Q: What does r2SCAN+rVV10 give for the (10-10) Al3PdSc3Si2 surface (P-62m, hexagonal)?
A: The work function is 3.4 eV.

Task: estimate the r2SCAN+rVV10 result for the (101) ordered CdGeAs1.5P0.5 surface (C2, monoclinic).
Answer: ionization potential 5.2 eV

Task: estimate the r2SCAN+U result for Y16Mo15O48Se (P-1).
Answer: net moment 0.0 μB per atom

Q: What does DFT-HSE06 give for ordered ZnSe0.875S0.125 (F-43m, cubic)?
A: The calculated band gap with spin-orbit coupling is 2.40 eV.

Task: estimate the r2SCAN+rVV10 result for Ge3F8 (P21/c).
Answer: net moment 0.0 μB per atom

Q: What does DFT-r2SCAN give for the (100) Pd5Se2 surface (C2/c, monoclinic)?
A: The work function is 5.0 eV.

Task: estimate the r2SCAN+rVV10 result for La4Si2I (R-3m, rhombohedral) (without spin polarization).
Answer: volume 35 Å³ per atom

Task: estimate the r2SCAN+rVV10 result for CuAu-type InAgS2.
Answer: density 4.92 g/cm³, energy above competing phases 10 meV/atom and cohesive energy 3.52 eV/atom
In the lab, InAgS2 (chalcopyrite, I-42d) shows a density of 5 g/cm³ (low-temperature form).

Q: What does DFT-r2SCAN give for Y4C5 (P2/m, monoclinic)?
A: The volume is 16 Å³ per atom.

Q: What does r2SCAN+rVV10 give for the (110) surface of CdAs2 (P21/c)?
A: The surface energy is 0.5 J/m².

Task: estimate the DFT-r2SCAN result for the (110) Co23Hf6 surface (Fm-3m, cubic) (remark: on the Hf2Co11 side of (110), N next to Co and Hf, H to Co).
Answer: barrier to splitting adsorbed NH3 in r2SCAN 0.74 eV, energy of NH3's fragments side by side in r2SCAN -2.21 eV and transition-state energy for splitting NH3 in r2SCAN -0.674 eV

Q: What does DFT-r2SCAN give for PrFe2GeC (Cmcm)?
A: The bulk modulus is 113 GPa.

Task: estimate the r2SCAN+rVV10 result for Al2MgTe4 (I-4, tetragonal).
Answer: shear modulus 17 GPa and Young's modulus 44 GPa

Task: estimate the r2SCAN+rVV10 result for ZnOsSc2 (Fm-3m, cubic).
Answer: volume 17 Å³ per atom

Task: estimate the r2SCAN+rVV10 result for the (0001) WTl6O12 surface (R-3, rhombohedral).
Answer: ionization potential 7.1 eV

Task: estimate the r2SCAN+rVV10 result for the (21-34) ScLa3O6 surface (R-3, rhombohedral).
Answer: semilocal electron affinity 0.31 eV and semilocal ionisation energy 4.78 eV

Task: estimate the DFT-PBEsol result for Ti2CSb (P63/mmc, hexagonal).
Answer: energy of formation -0.8 eV per atom

Task: estimate the the RPA on formation and cohesion (on r2SCAN's orbitals) result for CoFe6Si (P4/mmm, tetragonal) (remark: from ferromagnetic hcp Co).
Answer: formation energy by the RPA -0.08 eV per atom

Q: What does DFT-HSE06 give for Yb3B5O12 (Pmna)?
A: The calculated least direct gap is 4.44 eV, the calculated band gap with spin-orbit coupling is 4.28 eV, the density is 6.97 g/cm³ and the energy above competing phases is 9 meV/atom.

Q: What does DFT-HSE06 give for ordered AgAlSe1.5S0.5 (C2, monoclinic)?
A: The net moment is 0.0 μB per atom.

Task: estimate the r2SCAN+rVV10 result for Nb12TlTe16 (Cm, monoclinic).
Answer: calculated band gap 0.0 eV

Q: What does DFT-r2SCAN give for the (110) Ga2Si2O7 surface (C2/m, monoclinic)?
A: The surface energy is 0.7 J/m².

Task: estimate the a search for surface states (r2SCAN+rVV10) result for SiTe (Cmc21, orthorhombic).
Answer: calculated semilocal surface band gap 0.66 eV

Task: estimate the DFT-HSE06 result for SrMg2Ga2N4 (P4/m).
Answer: net moment 0.0 μB per atom

Task: estimate the r2SCAN+rVV10 result for the (102) PbBa3Te4 surface (Pmmm, orthorhombic).
Answer: ionization potential 4.6 eV

Task: estimate the DFT-PBEsol result for A15 Mo3Sn (Pm-3n).
Answer: density 10.41 g/cm³, energy above competing phases 33 meV/atom and states at Fermi level 0.57 per eV per atom

Task: estimate the r2SCAN+rVV10 result for ScTi (P-6m2) (no spin).
Answer: energy of formation 0.1 eV per atom

Task: estimate the DFT (LDA) result for Ti3SnC2 (P63/mmc).
Answer: density 6.27 g/cm³, energy above competing phases -17 meV/atom and states at Fermi level 0.33 per eV per atom
When it is measured, the density is 5.95 g/cm³ (theoretical density from lattice parameters).

Q: What does DFT-r2SCAN give for PbAgCa (P-6m2, hexagonal)?
A: The density is 7.64 g/cm³, the energy above competing phases is -24 meV/atom, the cohesive energy is 3.06 eV/atom and the states at Fermi level is 0.25 per eV per atom.

Q: What does B3LYP give for Al8BeAg16B7S31F (P1, triclinic) (without spin polarization)?
A: The volume is 20 Å³ per atom.

Q: What does r2SCAN, against HSE06's band edges give for Rh on Si's site in 3C-SiC (F-43m)?
A: The defect's donor level, below the conduction-band bottom is 0.71 eV and the defect's deepest level, from the nearer band edge is 0.71 eV.

Q: What does DFT-r2SCAN give for Ba3SnO5 (I4/mcm)?
A: The shear modulus is 36 GPa and the Young's modulus is 91 GPa.